Calculated properties

Formula; System; Functional; Remark; ²H QCC (C_Q) [MHz]; EFG asymmetry parameter η
reduced-density amorphous InGaZnO₄ (ρ = 5.24 g cm⁻³); "H atom (of a hydroxyl; nearest O at 0.988 and 1.91 Å; its O has Zn at 2.01 Å (which has 4 O), Zn at 2.10 Å (4 O), Zn at 2.19 Å (4 O)) at interstitial H (charge -1; as a hydroxyl; nearest metals Zn at 2.4 Å, Zn at 2.5 Å, Zn at 2.6 Å, In at 3.1 Å and Ga at 3.3 Å)"; r²SCAN; "such values missed their lab check, which had only other elements; a learned potential made the glass; metals trap two of the electrons, and in HSE06 such forms are almost never as stable as charge +1; includes a lasting rearrangement of the glass"; 0.229; 0.06